r2SCAN+rVV10 run on Y6CuBi2 (P-62m) finished: computed band gap with SOC = 0.00 eV
HSE run on Sn6As2Se3S (C2/m) finished: computed band gap with SOC = 0.00 eV
r2SCAN+rVV10 run on Zr2Te2Se (P-3m1) finished: computed band gap with SOC = 0.00 eV
r²SCAN run on Mg2CuAu4Sn (R-3m) finished: computed band gap with SOC = 0.00 eV
r²SCAN run on MnRhSn4 (I422) finished: computed band gap with SOC = 0.00 eV
r²SCAN run on MoCrIr2 (P4/mmm) finished: computed band gap with SOC = 0.00 eV
r²SCAN run on BaPd2InSn (P4/nmm) finished: computed band gap with SOC = 0.00 eV
r²SCAN run on Ru2Pt3 (R-3m) finished: computed band gap with SOC = 0.00 eV